Simulation summary

* PbAt2 [R-3m], sheet, 2 layers: r2SCAN+rVV10 mean nearest-neighbour (NN) spacing 3.313 Å, distance between the outermost atomic planes 11.27 Å, average interlayer spacing 7.324 Å
* Ga1 In1 Sr1 Zn2(100) [Imm2, no. 44], 8.7 Å film: r2SCAN vacuum work function 3.67 eV